Computed values

[r2SCAN+rVV10] Si3Ge(112) [P-4m2] [diamond structure (110)]/LaRhO3(100) [Pnma] stack: work of separation = 3.11 J/m², shortest distance across = 1.68 Å, interface dipole = 0.922 eV
[r2SCAN+rVV10] Au(111) coating on brookite-structured TiO2(110) (remark: this method failed a lab check: a work of adhesion's change between two substrates): work of separation = 0.570 J/m², work of adhesion (at most twice the metal's surface energy) = 0.569 J/m², contact angle = 122 degrees; vs expt.: Au on TiO2: work of adhesion 0.54 J/m² ((110) face, solid metal particles, ultrahigh vacuum, GISAXS particle shape)
[r2SCAN+rVV10] Au(111) [Fm-3m]/KPrTe2(10-14) [R-3m] stack, lattice match 3 (remark: this method failed a lab check: work of separation): work of separation = 0.892 J/m²
[r2SCAN+rVV10] P-31m CaSb2O6(11-20) on Pmc21 ScAlN2(100) [wurtzite (11-20)]: work of separation = 2.55 J/m², shortest distance across = 1.76 Å, interface dipole = 0.282 eV